Simulation summary

compound  space group  theory  Y-site bond length averaged over the 8 nearest neighbours [angstrom]
yttrium oxide YO$_{2}$  #12  PBEsol  2.385
ordered YTa$_{0.5}$Nb$_{0.5}$Se$_{4}$  #5  r2SCAN  2.967